Computed values

Ge3Si (R3m), (11-20) surface, 10.0 Å film, hydrogen-capped
functional: DFT (PBEsol)
CBM depth below vacuum: 3.45 eV

Sn$_3$Se$_5$S, two-dimensional (2D) nanosheet
functional: DFT (PBEsol)
remark: doubtful
CBM depth below vacuum: 5.20 eV

B1 PbS, (001) face, d$_{slab}$ = 12.1 Å
functional: DFT (PBEsol)
CBM depth below vacuum: 3.34 eV
expt.: PbS (Fm-3m): electron affinity 4.6 eV (300 K)

NiFeSi$_2$ (P2$_1$), (001) face, d$_{slab}$ = 4.5 Å
functional: DFT (PBE)
remark: doubtful
CBM depth below vacuum: 4.81 eV

Cr$_2$CoVCl$_{12}$, two-dimensional (2D) nanosheet
functional: DFT (PBEsol)
CBM depth below vacuum: 5.70 eV

SnPbSeTe (R3m), (11$\bar{2}$0) face, d$_{slab}$ = 8.9 Å
functional: PBE0@PBE
CBM depth below vacuum: 3.35 eV

AlGaAsSb (P3m1), (11$\bar{2}$0) face, d$_{slab}$ = 4.2 Å
functional: DFT (PBE)
CBM depth below vacuum: 3.79 eV

MoSeTe (R3m), two-dimensional (2D) nanosheet, 2-layer-thick film
functional: r2SCAN meta-GGA
remark: doubtful
CBM depth below vacuum: 3.44 eV